Formula	Case	Functional	Result
an isolated pair of neutral Ge and Pt atoms	lowest electronic state found	scalar-relativistic r2SCAN	energy of the next electron configuration found above the lowest (0.4 Å apart) 0.88 eV; energy of the next electron configuration found above the lowest (0.8 Å apart) 0.97 eV; energy of the next electron configuration found above the lowest (0.9 Å apart) 0.93 eV; energy of the next electron configuration found above the lowest (1 Å apart) 0.91 eV; energy of the next electron configuration found above the lowest (1.1 Å apart) 0.76 eV; energy of the next electron configuration found above the lowest (1.2 Å apart) 0.28 eV
isolated neutral Al–Cr atom pair	lowest-lying electronic state obtained	scalar-relativistic r2SCAN	energy of the next electron configuration found above the lowest (1 Å apart) 0.46 eV; energy of the next electron configuration found above the lowest (1.1 Å apart) 0.90 eV; energy of the next electron configuration found above the lowest (1.4 Å apart) 0.69 eV; energy of the next electron configuration found above the lowest (1.5 Å apart) 0.36 eV; energy of the next electron configuration found above the lowest (1.6 Å apart) 0.03 eV; energy of the next electron configuration found above the lowest (1.8 Å apart) 0.54 eV
isolated neutral Al–Tc atom pair	lowest-lying electronic state obtained	scalar-relativistic r2SCAN	energy of the next electron configuration found above the lowest (0.2 Å apart) 0.30 eV; energy of the next electron configuration found above the lowest (0.25 Å apart) 0.26 eV; energy of the next electron configuration found above the lowest (0.3 Å apart) 0.16 eV; energy of the next electron configuration found above the lowest (0.4 Å apart) 0.20 eV; energy of the next electron configuration found above the lowest (0.7 Å apart) 0.71 eV; energy of the next electron configuration found above the lowest (0.8 Å apart) 0.83 eV
an isolated pair of neutral Mn and Hg atoms	lowest electronic state found	scalar-relativistic r2SCAN	energy of the next electron configuration found above the lowest (1.1 Å apart) 0.61 eV; energy of the next electron configuration found above the lowest (1.2 Å apart) 0.11 eV; energy of the next electron configuration found above the lowest (1.3 Å apart) 0.02 eV; energy of the next electron configuration found above the lowest (1.4 Å apart) 0.03 eV; energy of the next electron configuration found above the lowest (1.5 Å apart) 0.03 eV; energy of the next electron configuration found above the lowest (1.6 Å apart) 0.16 eV